Calculated properties

Compound & Case & Method & Lowest optical phonon at the zone centre (negative if imaginary) [cm⁻¹] \\
\hline
CsCl-type NiBe & under biaxial strain of +1.6% in the (001) plane & PET-MAD-S 1.6 (machine-learned potential) & 476.8 \\